When MoVF6 [R-3] is calculated with HSE06 hybrid DFT, the largest local spin magnetic moment μ_spin is 2.586 μB.
When C14H8N2Se3 [Pca21] (at 8 gigapascals) is calculated with MS0, the calculated minimum direct band gap is 1.255 eV.
We ran DD-RSH-CAM on K2NiF4-type dicalcium germanate and found that its strong-absorption onset (α = 10 μm⁻¹) is 7.764 eV, its reflectance (589 nm) is 7.794 %, its refractive index at 589 nm is 1.775, its imaginary part of the refractive index at 589 nm is 0.000, its refractive index at 193 nm is 1.988 and its imaginary part of the refractive index at 193 nm is 0.000.
We ran r2SCAN meta-GGA on Pb2AlLiO6 [P-31m] (remark: doubtful) and found that its mh* (harmonic average over directions) is 1.156 m_e.